Within rev-vdW-DF2, the reaction IrCl3* + B* → IrCl2* + BCl* on Ir(111) precovered with 21.3 B per nm² (1.03 nm² cell) (remark: the saddle has no imaginary mode on a rigid slab; the surface itself rearranges; the layer rearranges into a higher form than its reference, and a lower one may exist; the search may have missed a lower arrangement of the layer; the barrier may be too low, as DFT didn't follow the whole path) is found to have a stretched Ir-Cl bond length in the TS geometry (bond breaking) of 2.39 Å, a forming Cl-B bond distance at the TS of 2.82 Å, a Bader charge on the adsorbate in the transition state (net) of -1.12 e and a ΔZPE‡ (forward) of -0.04 eV.